N_O with added H near the a-HfO2/a-In3GaZn2O8 interface, 6.4 Å deep in a-In3GaZn2O8, measured from interface 1 / DFT-r2SCAN (remark: one site in one model; the glass itself may hold the carrier; the passivant doesn't stay bonded at the defect; includes a wider rearrangement of the stack; the same calculation in HSE06 missed its lab check) / transition level above valence band of amorphous In3GaZn2O8 (+4/+3) 0.60 eV / transition level above valence band of amorphous In3GaZn2O8 (+3/0) 0.63 eV
V_O near the a-Al2O3/a-In3GaZn2O8 interface, 2.3 Å deep in the a-In3GaZn2O8 layer measured from interface 1, bonded to 2 Ga and 1 Zn / HISS (remark: one site in one model; a metastable level in HSE06; the glass itself may hold the carrier; not converged with the cell's size; the same calculation in HSE06 missed its lab check) / transition level above valence band of amorphous In3GaZn2O8 (+1/0) 2.68 eV